DFT results

* moly disilicide (I4/mmm), Fe replacing Si (FeSi): DFT-r2SCAN Fe Bader charge 0.36 e, Fe magnetic moment 3.21 Bohr magnetons, V_rel 2.1 Å³, minimum Fe-Si distance 2.55 Å, minimum Fe-Mo distance 2.65 Å
* additional Fe atom in F-doped silica glass (SiOF) with 7% F, charge +3, mean over cells' lowest sites: DFT-r2SCAN (remark: the glass is a bond-switching model) q_Bader(Fe) 1.88 e, M_tot 5 Bohr magnetons